crystal  case  functional  remark  result
As2Se3 glass  one HF molecule, saddle-point configuration at one amorphous cell's bottleneck, nearest atom 2.54 Å from the bottleneck center in the gas-free matrix, minimum penetrant–matrix distance H–Se 2.44 Å  r2SCAN+rVV10  a learned potential made the glass  net Bader charge on the molecule -0.08 e; length of the intramolecular bond (r_intra) 0.946 Å; largest shift in position of a host atom 0.85 Å; deformation energy of the glass 0.26 eV
amorphous SiO_x (x = 1.75) in a supercell of composition Si40O70  one triplet O2 molecule, static, min.-energy site, 1 cell, d(center–nearest atom) = 2.97 Å in pristine glass, min. contact d(O···O) = 3.02 Å  r2SCAN+rVV10  the glass is a bond-switching model; the search can miss sites where the gas takes an electron or reacts  net Bader charge on the molecule -0.01 e; integrated spin density on the molecule divided by the free-molecule value 0.99; length of the intramolecular bond (r_intra) 1.225 Å; largest shift in position of a host atom 0.03 Å; deformation energy of the glass 0.00 eV
Y2O3 glass  one H2 molecule, at one cell's bottleneck, in a ring of 3 Y and 3 O atoms, centred 1.68 Å from the nearest atom of the undisturbed glass, closest contact H to O 1.62 Å, at the transition state  r2SCAN+rVV10  a learned potential made the glass; bonds of the glass change; for the intact gas, which may also react with the glass; counted from a lower form of the glass; a lower path may be missing  net Bader charge on the molecule -0.09 e; length of the intramolecular bond (r_intra) 0.777 Å; largest shift in position of a host atom 0.84 Å; deformation energy of the glass 0.70 eV
GeSe2 glass  one H2 molecule, lowest-energy interstitial site of one cell, centre 3.15 Å from the nearest pristine host atom, shortest contact with the host H···Se 3.05 Å, static configuration  r2SCAN+rVV10  a learned potential made the glass  net Bader charge on the molecule -0.02 e; length of the intramolecular bond (r_intra) 0.748 Å; largest shift in position of a host atom 0.05 Å; deformation energy of the glass 0.00 eV
Na2Si2O5 glass  one H2 molecule, lowest-energy interstitial site of one cell, centre 2.47 Å from the nearest pristine host atom, shortest contact with the host H···O 2.36 Å, static configuration  r2SCAN+rVV10  a learned potential made the glass; bonds of the glass change  net Bader charge on the molecule -0.01 e; length of the intramolecular bond (r_intra) 0.753 Å; largest shift in position of a host atom 0.57 Å; deformation energy of the glass 0.01 eV
La2Si2O7 glass  one N2 molecule, at one cell's bottleneck, in a ring of 4 La, 1 Si and 5 O atoms, centred 0.95 Å from the nearest atom of the undisturbed glass, closest contact N to O 2.40 Å, at the transition state  r2SCAN+rVV10  a learned potential made the glass; bonds of the glass change; a lower path may be missing  net Bader charge on the molecule -0.12 e; length of the intramolecular bond (r_intra) 1.121 Å; largest shift in position of a host atom 1.53 Å; deformation energy of the glass 1.30 eV
amorphous Sc2O3  one H2 molecule, at one cell's bottleneck, in a ring of 3 Sc and 3 O atoms, centred 1.83 Å from the nearest atom of the undisturbed glass, closest contact H to O 1.87 Å, at the transition state  r2SCAN+rVV10  a learned potential made the glass; bonds of the glass change; for the intact gas, which may also react with the glass  net Bader charge on the molecule -0.04 e; length of the intramolecular bond (r_intra) 0.747 Å; largest shift in position of a host atom 0.43 Å; deformation energy of the glass 0.64 eV
BPSG oxide with atomic ratios B/Si = 3/14 and P/Si = 2/14 (simulation cell Si28B6P4O75)  one triplet O2 molecule, at one cell's bottleneck, in a ring of 5 Si, 3 B, 2 P and 10 O atoms, centred 2.05 Å from the nearest atom of the undisturbed glass, closest contact O to B 2.48 Å, at the transition state  r2SCAN+rVV10  the glass is a bond-switching model; the search can miss sites where the gas takes an electron or reacts  net Bader charge on the molecule -0.05 e; integrated spin density on the molecule divided by the free-molecule value 0.98; length of the intramolecular bond (r_intra) 1.226 Å; largest shift in position of a host atom 0.77 Å; deformation energy of the glass 0.50 eV
HfAl2O5 glass  one N2 molecule, at one cell's bottleneck, in a ring of 4 Al, 2 Hf and 6 O atoms, centred 1.58 Å from the nearest atom of the undisturbed glass, closest contact N to O 2.06 Å, at the transition state  r2SCAN+rVV10  a learned potential made the glass; bonds of the glass change; for the intact gas, which may also react with the glass; the gas is partly an ion, which semilocal DFT favours; one of the path's saddles is unconfirmed, so the barrier may be too low; a lower path may be missing  net Bader charge on the molecule -0.31 e; length of the intramolecular bond (r_intra) 1.130 Å; largest shift in position of a host atom 1.18 Å; deformation energy of the glass 3.37 eV; strain energy not recovered on removing the gas 1.33 eV
Zr2Al2O7 glass  one H2 molecule, saddle-point configuration at one amorphous cell's bottleneck, nearest atom 1.78 Å from the bottleneck center in the gas-free matrix, minimum penetrant–matrix distance H–O 1.82 Å  r2SCAN+rVV10  a learned potential made the glass; for the intact gas, which may also react with the glass; the gas only turns or shifts at the saddle  net Bader charge on the molecule -0.07 e; length of the intramolecular bond (r_intra) 0.755 Å; largest shift in position of a host atom 0.62 Å; deformation energy of the glass 0.68 eV
GeS2 glass  one CO2 molecule, saddle-point configuration at one amorphous cell's bottleneck, nearest atom 2.52 Å from the bottleneck center in the gas-free matrix, minimum penetrant–matrix distance O–S 2.88 Å  r2SCAN+rVV10  a learned potential made the glass; the barrier is only a lower bound for its path  net Bader charge on the molecule -0.07 e; longest intramolecular bond length 1.170 Å; largest shift in position of a host atom 0.61 Å; deformation energy of the glass 0.33 eV
Y2Si2O7 glass  one H2O molecule, lowest-energy interstitial site of one cell, centre 2.55 Å from the nearest pristine host atom, shortest contact with the host H···O 1.66 Å, static configuration  r2SCAN+rVV10  a learned potential made the glass; for the intact gas, which may also react with the glass  net Bader charge on the molecule -0.03 e; longest intramolecular bond length 0.999 Å; largest shift in position of a host atom 0.15 Å; deformation energy of the glass 0.36 eV